## planar-constrained layered hexagonal phase of AlN with 2.08% of the cations replaced by Ca and 2.08% of the anions by O, cell and ions relaxed to zero stress, single Al₄₇CaN₄₇O SQS cell
r2SCAN+rVV10 results
mean atomic charge of Al from Bader analysis: 2.53 e
mean atomic charge of Ca from Bader analysis: 1.40 e
mean atomic charge of N from Bader analysis: -2.52 e
mean atomic charge of O from Bader analysis: -1.74 e

## polar orthorhombic (Pca21) HfO₂ with Y on 12.5% of the cation sites and compensating vacancies on 3.12% of the O sites, (001) film with ε_xx = ε_yy = 0% in the film plane, one Hf₂₈Y₄O₆₂ SQS supercell, homogeneous reversal, former spacer layers carrying the polarization afterwards and former polar layers acting as spacers
r2SCAN+rVV10 results
transition-state cell volume normalized per cation site: 33.80 Å³
computed electronic band gap (at the transition state): 4.47 eV

## antipolar orthorhombic (Pbca) Hf0.5Zr0.5O2 with Sc on 12.5% of the cation sites and compensating vacancies on 3.12% of the O sites, clamped to the polar phase's (001) plane at -2% biaxial strain, in its own lowest orientation, one quasi-random Hf14Zr14Sc4O62 cell
r2SCAN+rVV10 results
mean atomic charge of Sc from Bader analysis: 2.12 e
mean atomic charge of Hf from Bader analysis: 2.72 e
mean atomic charge of Zr from Bader analysis: 2.68 e
mean atomic charge of O from Bader analysis: -1.36 e

## the reaction Zr(CH3O)* → Zr* + CH3O* on Al-terminated D023-ZrAl3(110)
RPBE//rev-vdW-DF2 results
barrier height from the adsorbed reactant to the transition state: 1.62 eV

## diffusion of the pair of substitutional Sn and a vacancy on Al sites along the Σ3 (112)[11̄0] symmetric tilt grain boundary in CsCl-type IrAl
PBEsol results
remark: not checked against measurements
migration barrier along [11̄0]: 2.96 eV
migration barrier along [111̄]: 3.51 eV
minimum migration barrier over directions, relative to the bulk value: 0.50 eV
migration barrier in the easiest direction minus the bulk's, plus the segregation energy: -0.42 eV

## α-Al₂O₃ [R3̄c, No. 167], Nᵢ center, total spin moment of 1 μB in the +2 charge state and 2 μB in the +1 charge state
HISS results
remark: the same atoms are lower as another defect; a lower electronic state was found; such values missed their lab check
vertical emission energy for radiative capture of an electron by the defect in charge state +2: 0.55 eV
optical ionization energy (vertical) for hole detrapping from charge +2: 8.90 eV

## beta-Si₃N₄, C_{Si}–Ge_{Si}, M_tot = 0 μ_B at q = 0, M_tot = 1 μ_B at q = -1, metastable state at q = 0
HSE06 results
remark: such values missed their lab check
E_rel (q = 0, from the q = -1 geometry): 1.51 eV
Huang–Rhys factor in charge state 0, starting from the geometry of charge state -1: 20
1D effective phonon energy ħΩ, charge 0, 0/-1 CCD: 70 meV
1D effective phonon energy ħΩ, charge -1, 0/-1 CCD: 40 meV
luminescence band width at 0 K for capture of a hole by the defect with charge -1: 0.46 eV

## V_O near the a-Al₂O₃/a-SiO₂ interface, at a depth of 3.2 Å in amorphous Al₂O₃ from interface 2, 3-fold coordinated by Al
HSE06 results
remark: one site in one model; a metastable level; not converged with the cell's size; this method missed its lab check
ε(+1/0) − E_VBM, a-Al₂O₃: 3.18 eV
E_c − E(+1/0), amorphous Al₂O₃: 2.26 eV
ε(+1/0) − E_VBM, a-SiO₂: 3.67 eV
E_c − E(+1/0), amorphous SiO₂: 3.81 eV

## monoclinic HfO₂ [P2₁/c, No. 14], P_{O} center, O site with CN = 3, charge q = +1, P off-site after optimization, akin to a close interstitial–vacancy pair, carrier scattering excluded, defect conc. 1E20/cm³, directional avg.
PBEsol (partly with r2SCAN force constants) + T-matrix and Boltzmann transport results
remark: the same calculation in r2SCAN missed its lab check on dopants that give free carriers; the defect's scattering is probably a little low; the host's anharmonic force constants fit less well than usual
κ_ph at T = 200 K: 14.2 W/mK
κ_ph at T = 400 K: 7.75 W/mK
κ_ph at T = 600 K: 5.54 W/mK

## TaSi2 [P6222], O trapped at a vacancy of Si, O next to 1 Si, including the vacancy's formation, O taken from O2 gas, removed Si referred to the pure element
r2SCAN results
remark: not checked against measurements
solution energy E_sol excluding zero-point energy: 0.19 eV
E_sol (with ZPE): 0.22 eV

## Ta(CH₃)₃(NH₃)Cl₂* → Ta(CH₃)₃Cl₂* + NH₃* on the N-terminated ε-TaN(101̄1) surface
r2SCAN+rVV10//rev-vdW-DF2 results
remark: the same calculation in rev-vdW-DF2 missed its lab check
barrier height from the adsorbed reactant to the transition state: 0.60 eV

## H₂PO₄⁻-induced silicon–oxygen bond cleavage in Si(OH)₃–OB(OH)₃⁻ (a molecular model of borosilicate glass) in aqueous medium, 3 additional explicit H₂O, etchant at 1 mol L⁻¹, alternative pathway (associative) rather than the lowest found
ωB97M-V/SMD//B3LYP-D4 results
remark: this method missed its lab check; continuum solvation is poor at so high a charge
Gibbs free energy of activation ΔG‡ at 25 °C for the greatest climb from the reactants or any previously reached minimum: 56.8 kJ mol⁻¹